Calculated properties

r2SCAN predicts that YCuIn3 (I4mm) has an elastic constant (C11) of 118 GPa, an elastic constant (C12) of 51.8 GPa, an elastic constant (C13) of 49.3 GPa, an elastic constant (C33) of 127 GPa, an elastic constant (C44) of 36.1 GPa and an elastic constant (C66) of 40.3 GPa. r2SCAN+rVV10 gives Sr6BiSb2As (P21/c) an elastic constant (C44) of 11.9 GPa, an elastic constant (C55) of 6.5 GPa, an elastic constant (C66) of 15.3 GPa, an elastic constant (C15) of -1.8 GPa, an elastic constant (C25) of -3.7 GPa and an elastic constant (C35) of 0.3 GPa. r2SCAN gives gold tin germanide (Au2SnGe) (R-3m) an elastic constant (C11) of 112 GPa, an elastic constant (C12) of 72.6 GPa, an elastic constant (C13) of 87.0 GPa, an elastic constant (C33) of 86.6 GPa, an elastic constant (C44) of 28.9 GPa and an elastic constant (C14) of 23.9 GPa. r2SCAN predicts that intermetallic Sr3Pd4In2 (C2/m) has an elastic constant (C11) of 72.4 GPa, an elastic constant (C12) of 39.0 GPa, an elastic constant (C13) of 38.2 GPa, an elastic constant (C22) of 106 GPa, an elastic constant (C23) of 55.8 GPa and an elastic constant (C33) of 92.3 GPa. r2SCAN predicts that Ba3Y2F12 (P4/mbm) has an elastic constant (C11) of 87.5 GPa, an elastic constant (C12) of 42.3 GPa, an elastic constant (C13) of 45.0 GPa, an elastic constant (C33) of 113 GPa, an elastic constant (C44) of 20.6 GPa and an elastic constant (C66) of 22.5 GPa. r2SCAN gives thulium iron silicide (TmFe4Si2) (Pnnm) an elastic constant (C11) of 188 GPa, an elastic constant (C12) of 100 GPa, an elastic constant (C13) of 125 GPa, an elastic constant (C22) of 246 GPa, an elastic constant (C23) of 70.8 GPa and an elastic constant (C33) of 280 GPa. r2SCAN predicts that titanium palladium aluminum carbide (Ti3PdAl2C) (Fd-3m) has an elastic constant (C11) of 268 GPa, an elastic constant (C12) of 116 GPa and an elastic constant (C44) of 103 GPa. r2SCAN+U gives strontium vanadium oxide (SrV4O10) (P-1) an elastic constant (C44) of 44.5 GPa, an elastic constant (C55) of 33.9 GPa, an elastic constant (C66) of 56.5 GPa, an elastic constant (C14) of -1.2 GPa, an elastic constant (C15) of -9.6 GPa and an elastic constant (C16) of 1.2 GPa.